{"compound": "Hf2GeN4", "space_group": "I-42d", "system": "+1.2% axial strain in the [001] direction", "method": "r2SCAN", "wavenumber of the lowest-lying optical phonon at the Brillouin zone centre (negative if imaginary) [cm^-1]": 79.22, "ε∞ (isotropic average)": 6.838, "long-wavelength index of refraction (isotropic average)": 2.615, "birefringence (ne − no)": 0.107}
{"compound": "Cu2HgGeTe3Se", "space_group": "Cm", "method": "r2SCAN", "theoretical density [g/cc]": 6.565, "nearest-neighbor distance averaged over all atoms [Å]": 2.519, "a [Å]": 8.607, "unit-cell parameter b [Å]": 8.625, "lattice constant c [Å]": 7.249, "lattice parameter β (conventional cell) [°]": 125.9}
{"compound": "SrCu2O3", "space_group": "Pmmn", "system": "-1.5% uniaxial deformation along [001], cell otherwise fixed", "method": "PBEsol+DMFT", "calculated Eg [eV]": 0.97}
{"compound": "Al2Ga2SbAs3", "space_group": "Pmm2", "system": "under biaxial strain of -0.75% in the (001) plane", "method": "HSE06", "calculated Eg [eV]": 1.20}